First-principles data

Within r²SCAN+rVV10, Rb<sub>3</sub>Os<sub>2</sub>Br<sub>9</sub> (rubidium osmium bromide) (space group P6<sub>3</sub>/mmc, #194) is found to have a number of 4p electrons per rubidium atom in filled states of 6.0, a band center ε_4p − E<sub>VBM</sub> of occupied Rb states of -10.68 eV, a number of 5d electrons per osmium atom in filled states of 6.6, a band center ε_5d − E<sub>VBM</sub> of occupied Os states of -2.51 eV, a number of 4p electrons per bromine atom in filled states of 5.4 and a band center ε_4p − E<sub>VBM</sub> of occupied Br states of -3.18 eV.

Within r²SCAN+rVV10, BaLaS<sub>2</sub> (barium lanthanum sulfide) (space group R-3m, #166) is found to have a small-sphere absorption in water over the 400–700 nm range of 9.9 μm²/μm³ and a small-sphere absorption in water over the 700–1350 nm range of 36 μm²/μm³.